Simulation summary

wurtzite-type Al0.75Sc0.25N with lanthanum substituted on 8.33% of the cation sites, (0001) monodomain film, in-plane biaxial strain +1%, a single quasi-random Al32Sc12La4N48 configuration
functional: DFT-r2SCAN
remark: not checked against measurements
elastic stiffness C11: 261 GPa
elastic stiffness C12: 129 GPa
elastic stiffness C13: 115 GPa
elastic stiffness C33: 218 GPa
elastic stiffness C44: 88 GPa